Simulation summary

HSE06 hybrid DFT gives monoclinic aluminium niobate in #12 a computed smallest valence-to-conduction band separation at the same k-point of 5.37 eV and a computed band gap including spin-orbit coupling of 5.12 eV.

r2SCAN meta-GGA predicts that K4UO5 in P-1 has a V/N of 17.9 Å^3/atom.

r²SCAN+rVV10 gives ordered Mg₀.₅Zn₀.₅Ag(110) surface in #225 an E_vac − E_F of 4.40 eV.

r²SCAN+rVV10 predicts that Gd₂Rh₂Pb in #71 (remark: the magnetic order is undecided) has a maximum local magnetic moment of 7.07 μB, a magnetization of 1.52 T, an abs((N_↑ − N_↓)/(N_↑ + N_↓)) at E_F of 5 % and a min(E_non-FM) − E_FM of 1 meV per magnetic atom.

HSE06 hybrid DFT gives Mg3Ta2O8 in I41/a a V/N of 11.4 Å^3/atom.

r²SCAN+rVV10 predicts that Th₂Ag(112) surface in #140 has an E_vac − E_F of 3.49 eV.

r²SCAN+U gives tetragonal copper(II) chromite in #141 a heat of formation of -1.92 eV per atom. In the lab, CuCr2O4 (I41/amd) shows a formation enthalpy of -1293 kJ/mol, or -1.9151 eV/atom (298 K).

r2SCAN meta-GGA gives Sb₃Te₂(011̄2) surface in #166 an E_vac − E_F of 4.27 eV.

r2SCAN meta-GGA predicts that Y₆InSi₂(011) surface in #71 has a surface energy γ of 1.18 J m⁻².

G0W0 from r²SCAN (with r²SCAN's spin-orbit coupling added) gives Ba₆Hf₅S₁₆ in #139 a computed direct QP gap (G₀W₀+SOC) of 2.00 eV and a computed minimum direct gap minus fundamental gap from G0W0 with spin-orbit coupling of 0.35 eV.

DFT (PBEsol) gives V₃₆CrRh₁₇C₁₈ in #187 a magnetization M of 0.00 μ_B/atom.

r²SCAN with the RPA's correction gives cobalt (Co) in #225 a RPA-corrected average energy of a set of vacancies of 1.71 eV.

r2SCAN meta-GGA predicts that Zr₂CoNi₆ in #12 has a computed bandgap energy of 0.00 eV.

DFT (PBEsol) gives InIrO₄ in #65 a V/N of 11.9 Å^3/atom.

r2SCAN meta-GGA gives VNi₄Zn₃ in #139 an average formation energy E_f for a vacancy set of 0.94 eV.

r²SCAN+rVV10 predicts that InTe₃ in #63 has a V/N of 30.7 Å^3/atom.